We ran DFT (PBEsol) on Sc3In2Te6 [No. 12] (remark: without LO-TO splitting) and found that its highest phonon wavenumber at q = 0 (without LO–TO splitting) is 249 cm^-1. When NbMo [No. 221] is calculated with PET-OMAD-S (machine-learned potential) (remark: without LO-TO splitting), the highest phonon wavenumber at q = 0 (without LO–TO splitting) is 246 cm^-1. We ran MACE-MPA-0 (machine-learned potential) on PtAuAg2 [No. 25] (remark: without LO-TO splitting) and found that its highest phonon wavenumber at q = 0 (without LO–TO splitting) is 153 cm^-1. When VWMo2Si8 [Cmm2] is calculated with PET-OMat-S (machine-learned potential) (remark: without LO-TO splitting), the highest phonon wavenumber at q = 0 (without LO–TO splitting) is 432 cm^-1. We ran DFT (PBEsol) on Rh2Cu5 [C2/c] (remark: without LO-TO splitting) and found that its highest phonon wavenumber at q = 0 (without LO–TO splitting) is 266 cm^-1. We ran DFT (PBEsol) on Rh4Ni [No. 87] (remark: without LO-TO splitting) and found that its highest phonon wavenumber at q = 0 (without LO–TO splitting) is 238 cm^-1. We ran DFT (PBEsol) on ZrRu2Si2 [No. 139] (remark: without LO-TO splitting) and found that its highest phonon wavenumber at q = 0 (without LO–TO splitting) is 493 cm^-1. We ran MACE-MPA-0 (machine-learned potential) on CaMg3Zn [P21/m] (remark: without LO-TO splitting) and found that its highest phonon wavenumber at q = 0 (without LO–TO splitting) is 234 cm^-1. We ran DFT (PBEsol) on Mg2HgZnS4 [No. 121] (remark: without LO-TO splitting) and found that its highest phonon wavenumber at q = 0 (without LO–TO splitting) is 346 cm^-1. When AgCuAu2Sn2 [Cmme] is calculated with PET-OMat-S (machine-learned potential) (remark: without LO-TO splitting), the highest phonon wavenumber at q = 0 (without LO–TO splitting) is 169 cm^-1. We ran DFT (PBEsol) on Pd6Al5 [Immm] (remark: without LO-TO splitting) and found that its highest phonon wavenumber at q = 0 (without LO–TO splitting) is 345 cm^-1. When Ti5Nb2 [No. 15] is calculated with DFT (PBEsol) (remark: without LO-TO splitting), the highest phonon wavenumber at q = 0 (without LO–TO splitting) is 276 cm^-1. When Sc3RuRh2Ga3 [P-62m] is calculated with PET-OMat-S (machine-learned potential) (remark: without LO-TO splitting), the highest phonon wavenumber at q = 0 (without LO–TO splitting) is 243 cm^-1. We ran PET-MAD-S 1.6 (machine-learned potential) on SnTe5 [No. 10] (remark: without LO-TO splitting) and found that its highest phonon wavenumber at q = 0 (without LO–TO splitting) is 155 cm^-1. We ran DFT (PBEsol) on CaRu4Sn6 [I-42m] (remark: without LO-TO splitting) and found that its highest phonon wavenumber at q = 0 (without LO–TO splitting) is 266 cm^-1. When HfNbCSn [P63mc] is calculated with DFT (PBEsol) (remark: without LO-TO splitting), the highest phonon wavenumber at q = 0 (without LO–TO splitting) is 620 cm^-1.